DFT results

With DFT-HSE06, we obtain for Zn on Si's site next to interstitial Fe in diamond cubic Si (space group Fd-3m) (charge 0, spin 2, about Cs symmetry, nucleus: Si with 3 Si at 2.35 to 2.39 Å, 1 Zn at 2.47 Å and 1 Fe at 2.56 Å, 2.56 Å from the atom with the most spin, mean of 2 alike) an atomic spin population (Voronoi partitioning) of 0.106 electrons, a spin-up minus spin-down s occupation in the atom's PAW sphere of 0.007 electrons and a net p-electron spin within the atom's projector augmented-wave sphere of 0.041 electrons.